Calculated properties

Task: estimate the HSE06 hybrid DFT result for a Sb atom occupying a Se lattice site (Sb_Se) (next to 4 Zn) in tetragonal CdZn3Se4 in P-4m2, #115 (on 1 of 16 sublattice sites) (remark: doubtful: the k-mesh, or the interpolation on it, may be too coarse).
Answer: M_tot per cell 1 Bohr magnetons and maximum atom-resolved spin moment 0.410 Bohr magnetons